Simulation summary

Crystal	System	Method	Remark	N 1s core ionization energy (relative to the vacuum level of the surface with no adsorbate, calibrated using one experimental peak) [eV]
hydroxylated monoclinic HfO2(-111), with 2.3 terminal OH, 2.3 bridging OH and 2.3 H2O per nm²	N atom (in C2H7N, which has no bond to the surface; bonded to H and 2 C; accepting an H bond from O, donating an H bond to O) of reacted Hf(NMe2)4 (split into C6H19HfN3 (with H from the slab, on Hf and O) and C2H7N (with H from the slab, with no bond to the surface)), coverage 0.76 per nm²	HSE06 ΔSCF on r2SCAN+rVV10 geometries	its lab check passed, but had no case like this; other products may be lower	404.90